[DFT-PBEsol] intermetallic AuIn2 (No. 166): theoretical band gap = 0.00 eV; vs experimental value: AuIn2 (Fm-3m): band gap = 0 eV (a metal, no gap)
[DFT-HSE06] Mg4Cd2TeSe5 (P1), -2% uniaxial strain along [001]: theoretical band gap = 2.66 eV
[DFT-r2SCAN] NbWO5 (Amm2), on the lattice of RuWO5: theoretical band gap = 0.00 eV
[DFT (LDA)] Zr2PbAsTe2 (No. 115): theoretical band gap = 0.00 eV
[DFT-HSE06] intermetallic IrIn6 (No. 123): theoretical band gap = 0.00 eV
[DFT-PBEsol] ZnScAsSe (No. 160): theoretical band gap = 1.31 eV
[DFT-HSE06] Al5P4As (No. 82): theoretical band gap = 2.25 eV
[DFT-HSE06] fluorite-type PtSn2 (No. 225), +1% biaxial strain in the (111) plane: theoretical band gap = 0.00 eV
[DFT-HSE06] zirconium germanide ZrGe2 (No. 70): theoretical band gap = 0.00 eV; vs experimental value: ZrGe2 (oC12 (ZrSi2), Cmcm): band gap = 0 eV (a metal, no gap)
[HSEsol] NaLiCa2AsP (No. 6): theoretical band gap = 2.32 eV
[DFT (LDA)] strontium arsenide Sr4As (No. 221), on the lattice of Ba4As: theoretical band gap = 0.00 eV
[mBEEF] ScNiCuAl (F-43m): theoretical band gap = 0.00 eV
[DFT-HSE06] arsenopyrite-type FeAsTe, -3% uniaxial strain along [010]: theoretical band gap = 1.66 eV
[SCAN] BaMgC4 (Cmmm): theoretical band gap = 2.16 eV
[HISS] lanthanum iridium gallium antimonide La2IrGaSb (No. 123), on the lattice of La2CoGaSb: theoretical band gap = 0.00 eV
[WC] intermetallic Y3Au2In (No. 123), +1% biaxial strain in the (100) plane: theoretical band gap = 0.00 eV